Computed values

Q: What does LAK give for orthorhombic NbVTi2O8 (No. 21) (remark: doubtful: it includes the strain energy of another functional's geometry)?
A: The formation energy is -3.1 eV atom⁻¹.

Q: What does DFT-PBEsol give for tetragonal Fe4PdPtB4 (No. 83) (FM spin arrangement)?
A: The formation energy is -0.2 eV atom⁻¹.

Q: What does MS-B86bl give for hexagonal CsBaAs (No. 189)?
A: The formation energy is -0.5 eV atom⁻¹.

Task: estimate the DFT-r2SCAN result for Li4MnVAs3O12 (P1).
Answer: formation energy -1.9 eV atom⁻¹

Q: What does DFT-HSE06 give for tetragonal W3Ge4 (No. 139)?
A: The formation energy is 0.1 eV atom⁻¹.

Task: estimate the MACE-MPA-0 (machine-learned potential) result for tetragonal Nb7Ge (No. 139).
Answer: formation energy -0.1 eV atom⁻¹

Q: What does DFT-HSE06 give for monoclinic InSbSe2 (No. 15) (remark: doubtful: it includes the strain energy of another functional's geometry)?
A: The formation energy is -0.3 eV atom⁻¹.

Task: estimate the PET-MAD-S 1.6 (machine-learned potential) result for ScPd6Si2 (P-62m).
Answer: formation energy -0.6 eV atom⁻¹